Computed values

H interstitial in 3:1:2 (In:Al:Zn) amorphous In-Al-Zn oxide, structure 2, 154 atoms per cell, E_F = E_C, μ = ½E(H₂)
functional: DFT-HSE06
remark: a learned potential made the glass; not checked against measurements; includes a lasting rearrangement of the glass
formation energy at the most stable site (charge -1, as a hydroxyl beside two trapped electrons): -0.21 eV

interstitial H in amorphous In-Ga-Sn oxide (In:Ga:Sn = 4:1:1), 155-atom sample no. 3, Fermi level at the conduction band minimum, against ½H2
functional: HISS
remark: a learned potential made the glass; not checked against measurements; includes a lasting rearrangement of the glass
formation energy at the most stable site (charge -1, as a hydroxyl beside two trapped electrons): -0.50 eV

interstitial H in amorphous In-Ga-Mg oxide (In:Ga:Mg = 1:1:1), 154-atom sample no. 2, Fermi level at the conduction band minimum, against ½H2
functional: HSE06 (relaxed in HSE06)
remark: a learned potential made the glass; not checked against measurements
formation energy at the most stable site (charge +1): -0.45 eV
formation energy at the most stable site (charge -1, counting only the hydride at -1): 0.47 eV

interstitial H in amorphous In-W-O with an In/W atomic ratio of 14/1, structure 3, 156 atoms per cell, E_F = E_C, μ = ½E(H₂)
functional: DFT-r2SCAN
remark: a learned potential made the glass; not checked against measurements
formation energy at the most stable site (charge +1): -1.64 eV
formation energy at the most stable site (charge -1, counting only the hydride at -1): 1.13 eV

H_i in amorphous SnO₂, structure 1, 156 atoms per cell, E_F = E_C, μ = ½E(H₂)
functional: DFT-HSE06
remark: a learned potential made the glass; not checked against measurements
formation energy at the most stable site (charge +1): -1.82 eV
formation energy at the most stable site (charge -1, counting only the hydride at -1): 0.76 eV

interstitial H in amorphous Ga-Zn-O with an Ga/Zn atomic ratio of 1/5, structure 7, 150 atoms per cell, E_F = E_C, μ = ½E(H₂)
functional: DD-PBE0
remark: a learned potential made the glass; not checked against measurements
formation energy at the most stable site (charge -1, counting only the hydride at -1): -0.20 eV

interstitial H in amorphous In-Ge-O with an In/Ge atomic ratio of 5/1, structure 2, 155 atoms per cell, E_F = E_C, μ = ½E(H₂)
functional: DD-PBE0
remark: a learned potential made the glass; not checked against measurements; includes a lasting rearrangement of the glass
formation energy at the most stable site (charge -1, as a hydroxyl beside two trapped electrons): -0.29 eV

interstitial H in amorphous In-Sn-O with an In/Sn atomic ratio of 5/1, structure 2, 155 atoms per cell, E_F = E_C, μ = ½E(H₂)
functional: HSE06 (relaxed in HSE06)
remark: a learned potential made the glass; not checked against measurements; includes a lasting rearrangement of the glass
formation energy at the most stable site (charge -1, as a hydroxyl beside two trapped electrons): 0.19 eV

interstitial H in amorphous In2O3 (in cells of 150 atoms), structure 6, 150 atoms per cell, E_F = E_C, μ = ½E(H₂)
functional: DD-PBE0
remark: a learned potential made the glass; not checked against measurements
formation energy at the most stable site (charge +1): -1.56 eV
formation energy at the most stable site (charge -1, counting only the hydride at -1): 0.68 eV
formation energy at the most stable site (charge -1, as a hydroxyl beside two trapped electrons): -0.13 eV

interstitial H in amorphous Ga-Zn-O with an Ga/Zn atomic ratio of 1/2, structure 4, 156 atoms per cell, E_F = E_C, μ = ½E(H₂)
functional: HSE06 (relaxed in HSE06)
remark: a learned potential made the glass; not checked against measurements; includes a lasting rearrangement of the glass
formation energy at the most stable site (charge -1, as a hydroxyl beside two trapped electrons): 0.25 eV

H interstitial in amorphous In-Ga-Sn-Zn-O with atomic ratio In:Ga:Sn:Zn = 2:1:1:2, structure 2, 145 atoms per cell, E_F = E_C, μ = ½E(H₂)
functional: DD-PBE0
remark: a learned potential made the glass; not checked against measurements
formation energy at the most stable site (charge +1): -0.76 eV
formation energy at the most stable site (charge -1, counting only the hydride at -1): 1.05 eV
formation energy at the most stable site (charge -1, as a hydroxyl beside two trapped electrons): 0.11 eV

H interstitial in 5:1:6 (In:Ga:Zn) amorphous In-Ga-Zn oxide, structure 2, 162 atoms per cell, E_F = E_C, μ = ½E(H₂)
functional: DD-PBE0
remark: a learned potential made the glass; not checked against measurements
formation energy at the most stable site (charge +1): -0.89 eV

H interstitial in 3:1:2 (In:Si:Zn) amorphous In-Si-Zn oxide, structure 6, 145 atoms per cell, E_F = E_C, μ = ½E(H₂)
functional: DFT-r2SCAN
remark: a learned potential made the glass; not checked against measurements
formation energy at the most stable site (charge +1): -1.02 eV
formation energy at the most stable site (charge -1, counting only the hydride at -1): 0.69 eV

interstitial H in amorphous In-Zn oxide (In:Zn = 5:1), 174-atom sample no. 7, Fermi level at the conduction band minimum, against ½H2
functional: DFT-HSE06
remark: a learned potential made the glass; not checked against measurements
formation energy at the most stable site (charge -1, as a hydroxyl beside two trapped electrons): 0.58 eV

interstitial H in amorphous Sn-Zn-O with an Sn/Zn atomic ratio of 1/1, structure 5, 155 atoms per cell, E_F = E_C, μ = ½E(H₂)
functional: DD-PBE0
remark: a learned potential made the glass; not checked against measurements
formation energy at the most stable site (charge +1): -0.79 eV
formation energy at the most stable site (charge -1, counting only the hydride at -1): 0.43 eV

H interstitial in 3:1:2 (In:W:Zn) amorphous In-W-Zn oxide, structure 4, 155 atoms per cell, E_F = E_C, μ = ½E(H₂)
functional: HSE06 (relaxed in HSE06)
remark: a learned potential made the glass; not checked against measurements
formation energy at the most stable site (charge +1): -0.97 eV
formation energy at the most stable site (charge -1, counting only the hydride at -1): 0.10 eV

interstitial H in amorphous In-Si-O with an In/Si atomic ratio of 14/1, structure 1, 152 atoms per cell, E_F = E_C, μ = ½E(H₂)
functional: HISS
remark: a learned potential made the glass; not checked against measurements
formation energy at the most stable site (charge +1): -1.16 eV
formation energy at the most stable site (charge -1, counting only the hydride at -1): 0.42 eV
formation energy at the most stable site (charge -1, as a hydroxyl beside two trapped electrons): 1.09 eV

interstitial H in amorphous In-Ga oxide (In:Ga = 3:1), 180-atom sample no. 6, Fermi level at the conduction band minimum, against ½H2
functional: HISS
remark: a learned potential made the glass; not checked against measurements
formation energy at the most stable site (charge +1): -0.79 eV

interstitial H in amorphous In-Ga-Zn oxide (In:Ga:Zn = 3:2:1), 174-atom sample no. 6, Fermi level at the conduction band minimum, against ½H2
functional: DD-PBE0
remark: a learned potential made the glass; not checked against measurements
formation energy at the most stable site (charge -1, counting only the hydride at -1): 0.36 eV